First-principles data

| Formula | Space group | Case | Functional | Remark | Result |
|---|---|---|---|---|---|
| zinc-blende SiGe | F-43m | Co on Si's site, an ordered alloy, in its lowest form at each charge | DD-r2SCAN | not checked against measurements | (-/0) CTL above the VBM 0.36 eV; d(ET − EV)/dp, 0/-1 level 6 meV/GPa; pressure coefficient of the energy separation from the (0/-1) level up to the CBM -22 meV/GPa |
| amorphous Al2O3 with 7.2 F/nm² | - | reaction AlBr3* → Al vacancy + AlBr3(g) at a top Al atom (originally bonded to 2 O and 2 F), 1.11 nm² cell | rev-vdW-DF2//r2SCAN+rVV10 | not checked against measurements; a state may be metastable; one patch of a glass that a learned potential made; the surface is metastable, as it has a lower form | energy required for desorption of the etch product 1.37 eV |
| tellurantimony (Sb2Te3) | - | interstitial carbon | DD-RSH-CAM | - | nearest-neighbour distance dNN of C (neighbour: Te), charge -2 2.11 Å |
| splitting of CH3NH* into co-products CH3* and NH* on the (10-15) face of ruthenium | - | - | harmonic transition-state theory on r2SCAN+rVV10//rev-vdW-DF2 | the same calculation in rev-vdW-DF2 missed its lab check on barriers | lg(k_fwd/s⁻¹) at 200 °C -2.6; lg(k_fwd/s⁻¹) at 300 °C 0.2; lg(k_fwd/s⁻¹) at 400 °C 2.2; log10(k_rev/s⁻¹) at 300 °C, per site at unit coverages -6.0 |
| NiAl | Pm-3m | unsupported 1.21-nm-thick nanosheet with (110) faces, made, 6 atomic layers, with 8.6 F atoms/nm² adsorbed in an ordered layer on the top face, 300 K, current along [001], by projection on atomic spheres | DFT (r2SCAN) | - | fraction of the ballistic conductance carried by the adsorbed F atoms 1.7 %; fraction of the ballistic conductance carried by layer 1 from the top (Al/Ni) 16.5 %; fraction of the ballistic conductance carried by layer 2 from the top (Al/Ni) 15.6 %; fraction of the ballistic conductance carried by layer 3 from the top (Al/Ni) 14.5 %; fraction of the ballistic conductance carried by layer 4 from the top (Al/Ni) 16.1 %; fraction of the ballistic conductance carried by layer 5 from the top (Al/Ni) 16.1 % |
| beta-Si3N4 | P63/m | phosphorus replacing silicon, charge 0, spin 1/2, about C1 symmetry, nucleus: Si with 4 N at 1.72 to 1.74 Å, 3.15 Å from the atom with the most spin | hybrid DFT (HSE06) | this charge is never the stable one; the isotropic part lacks core polarization | ²⁹Si HFC Axx (principal value of smallest magnitude) -121 MHz; intermediate-magnitude principal value of the ²⁹Si hyperfine tensor -122 MHz; largest-magnitude principal component of A(²⁹Si) -146 MHz |
| dimer-reconstructed Si(100)-(2×1) surface with each dimer atom capped by one F | - | etch step (*Si)2(*SiF)Si• + F2(g) → (*Si)2(*SiF)SiF + F(g) (the dangling bond taking F from F2), 1.18 nm² cell | r2SCAN+rVV10 | this method missed its lab check on barriers; no saddle was found; semilocal DFT tends to lower or remove radicals' barriers; the path was followed in a higher electronic state | barrier height measured from the initial state of the reaction path 0.00 eV |
| AlHCl(a) → AlCl(a) + H(a) on RhAl(110)-Al/Rh | - | - | optB88-vdW//rev-vdW-DF2 | the same calculation in rev-vdW-DF2 missed its lab check; a bond is so stretched that an adsorbate may be little more than its pieces | reaction barrier measured from the adsorbed reactant 0.02 eV |
| OH-terminated amorphous SiO2 (4.1 OH nm⁻²) | - | reaction [C4H12NSi]* + Mo(PhEt)2 → [C4H12NSi]Mo(PhEt)* + PhEt (Mo(PhEt)2 = bis(ethylbenzene)molybdenum) at a full inhibitor layer of bis(dimethylamino)dimethylsilane (bound by SiMe2(NMe2)2 + H* → SiC4H12N* + C2H7N; 2.1 per nm²), less one molecule per cell,, 1.45 nm² cell | rev-vdW-DF2//r2SCAN+rVV10 | not checked against measurements; one patch of a glass that a learned potential made; the reference layer relaxed to a lower form; the slab has a lower form | reaction energy with the products still adsorbed, referenced to the separated reactants 1.28 eV; reaction energy from the separated reactants to the separated products 1.66 eV |
| gaseous dichlorobis(cyclopentadienyl)zirconium (ZrCp2Cl2) | - | Zr atom (bonded to 2 Cl and 10 C), isolated molecule | HSE06 ΔSCF on r2SCAN+rVV10 geometries | its lab check passed, but lacked some of these elements; less sure for a transition metal in a compound | Zr 3d5/2 core-level shift with respect to Zr bound to 4 Cl atoms in gaseous ZrCl4 -2.37 eV |
| the gas-phase ion-pair formation e⁻ + CF2BrI → CF2I⁺ + Br⁻ + e⁻ | - | - | ωB97M-V//ωB97X-D3(BJ) | not checked against measurements | thermochemical threshold at 0 K 7.45 eV |
| the transition state of the gas-phase reaction Al(CH3CH(CH3)O)(CH3)2 + SiH3NHSiH3 → Al(N(SiH3)2)(CH3)2 + CH3CH(CH3)OH | - | singlet path; second reactant: a molecular model of an imide bridge; surface modeled: silicon nitride | ωB97X-D3(BJ) | - | interatomic distance R(H-O) of the incipient bond 1.23 Å; MBO of the forming H–O bond 0.46 |
| Ce-substituted Pca2₁ Hf0.5Zr0.5O2, 6.25% of cation sites | - | (001) film at -1% biaxial strain, one quasi-random Hf15Zr15Ce2O64 cell, uniform polarization reversal through the tetragonal structure | DFT (r2SCAN) | the same calculation in r2SCAN+rVV10 missed its lab check; real films switch at far lower fields | intrinsic coercive field from the maximum slope of the switching path, forward 12.3 MV/cm; intrinsic switching field from the maximum slope of the energy path, backward 11.8 MV/cm |
| CaCl2-type PtO2 | - | - | optB88-vdW//rev-vdW-DF2 | not checked against measurements | harmonic-phonon reaction enthalpy for formation from solid Pt and O2 gas (298 K, 1 bar) -0.664 eV atom⁻¹ |
| WSi2 | I4/mmm | cobalt replacing silicon | DFT (PBEsol) | - | on-site magnetic moment of the Co point defect, component along the net moment of the supercell 1.18 Bohr magnetons |
| reaction Co(CH3NC(CH2)NCH3)(Me-amd)* → Co(Me-amd)* + CH3NC(CH2)NCH3* on Si-terminated CoSi2(111) | - | Me-amd: N,N'-dimethylacetamidinate | r2SCAN+rVV10//rev-vdW-DF2 | the same calculation in rev-vdW-DF2 missed its lab check; the barrier may be too low, as DFT didn't follow the whole path | reaction barrier measured from the adsorbed reactant 1.02 eV |
| loss of H⁺ from [Ca(HO2)(H2O)6]⁺ to give [Ca(HO2)(OH)(H2O)5] in water | - | ligand, in any protonation state: peroxide | r2SCAN-D4/SMD//B3LYP-D4 with 12 explicit outer waters | the same calculation in ωB97M-V/SMD missed its lab check; the method's mean absolute error on like measurements is 2.6 log units | pK_a at 25 °C 10.2 |
| free pair of neutral cobalt and silver atoms | - | lowest electronic state found, head-on collision, by centre-of-mass energy | scalar-relativistic ωB97M-V | not checked against measurements | internuclear separation at closest approach for E = 1 eV 1.916 Å; internuclear separation at closest approach for E = 3 eV 1.793 Å; internuclear separation at closest approach for E = 10 eV 1.584 Å; internuclear separation at closest approach for E = 30 eV 1.341 Å; internuclear separation at closest approach for E = 100 eV 1.065 Å; internuclear separation at closest approach for E = 300 eV 0.825 Å |
| amorphous-phase InGaZnO4 | - | O atom (of a hydroxyl; neighbours Ga at 2.01 Å (which has 5 O), Zn at 2.01 Å (4 O), Zn at 2.10 Å (5 O); H at 0.971 Å; 0.97 Å from the defect) at interstitial H (charge +1; as a hydroxyl; nearest metals Ga at 2.4 Å, Zn at 2.4 Å, Zn at 2.5 Å, Zn at 2.8 Å and Ga at 2.9 Å), 1 eV broadening, energy scale calibrated to ZnO's measured peak | LAK with a full core hole on r2SCAN geometries | such values missed their lab check; a learned potential made the glass | X-ray absorption onset E_onset at the O K edge (0.25 Mb criterion) 534.03 eV; centre of gravity of the oxygen K-edge X-ray absorption spectrum over 528–548 eV 539.53 eV; photon energy hν of the single maximum in the O K-edge photoabsorption cross-section 536.6 eV |
| bare Ge(100), with buckled dimers (p(2×2)) | - | Cl atom (bonded to Ge of the surface) of reacted SiH2Cl2 (split into ClH2Si (on Ge) and Cl (on Ge)), coverage 0.78 per nm² | HSE06 ΔSCF on r2SCAN+rVV10 geometries | its lab check passed, but had no case like this; other products may be lower | Cl 2p3/2 core-level binding energy (CLBE, from the surface's pre-adsorption vacuum level, aligned to one measured peak) 203.07 eV |
| anatase TiO2 | I41/amd | yttrium replacing titanium paired with interstitial hydrogen, in its lowest form at each charge | DD-r2SCAN | not checked against measurements | V_rel (q = 0) 16.9 Å^3; strain derivative of the formation energy in charge state 0 under tensile biaxial strain in the (001) plane -225 meV/%; dE_f/dε for uniaxial stress ∥ [100] (ε > 0 in tension, q = 0, min. over orientations) -136 meV/%; strain sensitivity of the defect formation energy under [100] uniaxial tensile stress, signed maximum over orientations (q = 0) -45 meV/% |
| gas-phase reaction Si(CH3)3(NHSi(CH3)3) + Si(OH)(OSiH3)3 → Si(CH3)3(OSi(OSiH3)3) + Si(CH3)3(NH2) | - | second reactant: a molecular model of a lone silanol; surface modeled: silica | ωB97M-V//ωB97X-D3(BJ) | not checked against measurements | reaction enthalpy ΔHr (298 K) -60.7 kJ mol⁻¹; reaction free energy ΔG at 100 °C and 1 bar -56.4 kJ mol⁻¹; reaction free energy ΔG at 200 °C and 1 bar -55.1 kJ mol⁻¹; reaction free energy ΔG at 300 °C and 1 bar -53.8 kJ mol⁻¹; reaction free energy ΔG at 400 °C and 1 bar -52.5 kJ mol⁻¹ |
| MoSi2 | - | ledge along [1-11] on the (110)-oriented surface, C11b structure, unreconstructed, one layer high, from the vicinal (4 3 -1) surface with terraces 13.7 Å wide, lowest-energy edge termination in PBEsol at midway chemical potentials, whose least coordinated atom is Si with 5 neighbours, stoichiometric | DFT (PBEsol) | - | step relaxation energy per period (unrelaxed minus relaxed) 122 meV; number of extra broken bonds per step period relative to the terraces (3.13 Å cutoff) 4; step-edge repeat length 4.52 Å; ledge height 2.26 Å |
| gas-phase ion-pair formation e⁻ + BCl(OtBu) → BCl⁻ + OtBu⁺ (rearranged) + e⁻ | - | - | ωB97M-V//ωB97X-D3(BJ) | not checked against measurements | thermochemical threshold at 0 K 10.07 eV |